Computed values

Q: What does GGA-PBEsol give for HfAgGa in No. 187 (lattice parameters set to HfPdGa values)?
A: The electronic density of states near the Fermi level (within about 0.2 eV) is 0.551 states/eV per atom and the mean Fermi velocity ⟨vF⟩ is 4.633 10⁵ m/s.

Q: What does mBEEF give for MnCuGa in No. 194 ((11-20) plane strained biaxially by +2.4%)?
A: The electronic density of states near the Fermi level (within about 0.2 eV) is 0.493 states/eV per atom, the electron spin polarization in an energy window around EF is -54.30 % and the maximum local spin moment is 3.834 μ_B.

Q: What does GGA-PBEsol give for TiNbV4 in No. 216 (lattice parameters set to TiNbCr4 values)?
A: The electronic density of states near the Fermi level (within about 0.2 eV) is 1.557 states/eV per atom.

Task: estimate the r²SCAN result for CoGaSn in F-43m.
Answer: electronic density of states near the Fermi level (within about 0.2 eV) 0.647 states/eV per atom, mean Fermi velocity ⟨vF⟩ 6.193 10⁵ m/s, shear modulus (VRH average) 44.90 GPa, E_Hill 119.8 GPa, elastic stiffness coefficient c11 181.2 GPa and elastic stiffness coefficient c12 89.53 GPa

Q: What does MS2 give for Hf2RuPd in No. 225?
A: The electronic density of states near the Fermi level (within about 0.2 eV) is 0.725 states/eV per atom and the mean Fermi velocity ⟨vF⟩ is 4.641 10⁵ m/s.

Q: What does HISS give for Mn5Fe in No. 189 (applied [11-20]–[1-100] shear of +3.38%)?
A: The electronic density of states near the Fermi level (within about 0.2 eV) is 0.763 states/eV per atom, the total energy per atom referenced to zero strain is -110.9 meV per atom and the τ is -15.58 GPa.

Task: estimate the revTPSS result for TiRuRhMg in F-43m (on the lattice of TiRuRhIn).
Answer: electronic density of states near the Fermi level (within about 0.2 eV) 0.654 states/eV per atom and mean Fermi velocity ⟨vF⟩ 4.637 10⁵ m/s

Q: What does LDA give for YAuAgAl in No. 216?
A: The electronic density of states near the Fermi level (within about 0.2 eV) is 0.400 states/eV per atom and the mean Fermi velocity ⟨vF⟩ is 6.887 10⁵ m/s.

Q: What does BLYP give for YNi2In in No. 166?
A: The electronic density of states near the Fermi level (within about 0.2 eV) is 0.653 states/eV per atom and the mean Fermi velocity ⟨vF⟩ is 4.804 10⁵ m/s.

Q: What does vdW-DF3-opt1 give for Sc3Sn in No. 194 (lattice parameters set to Ti3Sn values)?
A: The electronic density of states near the Fermi level (within about 0.2 eV) is 1.540 states/eV per atom.

Task: estimate the HSE result for Mn6N in P-31m.
Answer: electronic density of states near the Fermi level (within about 0.2 eV) 0.623 states/eV per atom, shear modulus (VRH average) 144.2 GPa, E_Hill 379.9 GPa, elastic stiffness coefficient c11 522.3 GPa, elastic stiffness coefficient c12 225.7 GPa and elastic stiffness coefficient c13 278.6 GPa

Task: estimate the BLYP result for NbRh7 in No. 225.
Answer: electronic density of states near the Fermi level (within about 0.2 eV) 1.186 states/eV per atom

Q: What does HSE give for La2MgZnN in No. 123 (P = 3 GPa)?
A: The electronic density of states near the Fermi level (within about 0.2 eV) is 0.546 states/eV per atom.

Q: What does TPSS give for BaAl4 in I4/mmm?
A: The electronic density of states near the Fermi level (within about 0.2 eV) is 0.270 states/eV per atom.

Q: What does r²SCAN give for Mo2Ag2Cu in No. 107 (uniaxial strain ε = +0.8% along [001])?
A: The electronic density of states near the Fermi level (within about 0.2 eV) is 0.665 states/eV per atom, the total energy per atom referenced to zero strain is 0.340 meV per atom and the σ_uniaxial (tensile > 0) is 0.936 GPa.

Q: What does r²SCAN give for gamma''-NbNi3 in No. 139 (uniaxial strain ε = +1% along [110])?
A: The electronic density of states near the Fermi level (within about 0.2 eV) is 0.400 states/eV per atom, the mean Fermi velocity ⟨vF⟩ is 4.190 10⁵ m/s, the total energy per atom referenced to zero strain is 0.996 meV per atom and the σ_uniaxial (tensile > 0) is 2.608 GPa.

Task: estimate the PBEsol+D3(BJ) result for Sr2CaCu in No. 99 (lattice parameters set to Sr2CaAu values) (remark: doubtful).
Answer: electronic density of states near the Fermi level (within about 0.2 eV) 1.004 states/eV per atom and mean Fermi velocity ⟨vF⟩ 2.957 10⁵ m/s

Task: estimate the BLYP result for SrMo2Si2C in No. 123 (applied [100]–[001] shear of +3.6%).
Answer: electronic density of states near the Fermi level (within about 0.2 eV) 0.527 states/eV per atom, total energy per atom referenced to zero strain 5.077 meV per atom and τ 2.584 GPa

Q: What does WC give for Nb6VAl in No. 200?
A: The electronic density of states near the Fermi level (within about 0.2 eV) is 1.066 states/eV per atom.

Q: What does r²SCAN give for YbNi2Si2 in No. 139 ((100) plane strained biaxially by -0.75%)?
A: The electronic density of states near the Fermi level (within about 0.2 eV) is 1.319 states/eV per atom, the total energy per atom referenced to zero strain is 1.268 meV per atom and the average in-plane stress (σxx + σyy)/2 (tensile > 0) is -1.889 GPa.

Task: estimate the rMS-RPBEl result for LaScPt2Zn in No. 119.
Answer: electronic density of states near the Fermi level (within about 0.2 eV) 0.687 states/eV per atom

Q: What does PBEsol+SOC give for FeBi2 in No. 58?
A: The electronic density of states near the Fermi level (within about 0.2 eV) is 0.996 states/eV per atom, the maximum local spin moment is 1.977 μ_B and the magnitude of the largest atomic orbital magnetic moment is 0.182 μ_B.

Task: estimate the r²SCAN+D3(BJ) result for vanadium diantimonide in No. 140 ((110) in-plane biaxial strain of -3%, no out-of-plane cell relaxation).
Answer: electronic density of states near the Fermi level (within about 0.2 eV) 0.635 states/eV per atom, total energy per atom referenced to zero strain 33.73 meV per atom and average in-plane stress (σxx + σyy)/2 (tensile > 0) -9.935 GPa

Task: estimate the GGA-PBEsol result for MoCu2Au2 in No. 164.
Answer: electronic density of states near the Fermi level (within about 0.2 eV) 0.533 states/eV per atom

Q: What does optB86b-vdW give for BaSrPdAl in No. 160?
A: The electronic density of states near the Fermi level (within about 0.2 eV) is 0.955 states/eV per atom and the mean Fermi velocity ⟨vF⟩ is 3.134 10⁵ m/s.

Q: What does LDA (VWN) give for Ti4InN2S in No. 187?
A: The electronic density of states near the Fermi level (within about 0.2 eV) is 0.527 states/eV per atom.

Task: estimate the r²SCAN result for Sc2AsSe in No. 166.
Answer: electronic density of states near the Fermi level (within about 0.2 eV) 0.415 states/eV per atom, mean Fermi velocity ⟨vF⟩ 5.638 10⁵ m/s, Drude plasma energy ħω_p averaged over directions 4.570 eV, ωp (basal plane) 4.785 eV, unscreened plasma frequency along c 4.105 eV and (ρλ)_avg over directions 15.13 10⁻¹⁶ Ω m²

Q: What does LDA (VWN) give for MoN in P63/mmc (+1% uniaxial strain along [0001], other dimensions held)?
A: The electronic density of states near the Fermi level (within about 0.2 eV) is 0.394 states/eV per atom.

Task: estimate the optB88-vdW result for Ti2TaLi in No. 123 (lattice parameters set to Ti2TaZn values).
Answer: electronic density of states near the Fermi level (within about 0.2 eV) 1.293 states/eV per atom and mean Fermi velocity ⟨vF⟩ 2.455 10⁵ m/s

Task: estimate the SOGGA result for NiAs-type IrSn in No. 194 ((11-20) plane strained biaxially by +1%).
Answer: electronic density of states near the Fermi level (within about 0.2 eV) 0.383 states/eV per atom, mean Fermi velocity ⟨vF⟩ 7.954 10⁵ m/s, total energy per atom referenced to zero strain 2.314 meV per atom and average in-plane stress (σxx + σyy)/2 (tensile > 0) 1.838 GPa

Q: What does LDA give for Ta3Cu in Cmmm?
A: The electronic density of states near the Fermi level (within about 0.2 eV) is 0.777 states/eV per atom and the mean Fermi velocity ⟨vF⟩ is 4.422 10⁵ m/s.

Task: estimate the r²SCAN+SOC result for TiV2Ga3 in No. 65.
Answer: electronic density of states near the Fermi level (within about 0.2 eV) 0.482 states/eV per atom